1. B2 RuAl (space group Pm-3m): r2SCAN meta-GGA (remark: without LO-TO splitting) highest zone-center phonon frequency 325 cm⁻¹
2. Mo2Ni (space group Fm-3m): GGA-PBE volume 15.8 Å³ per atom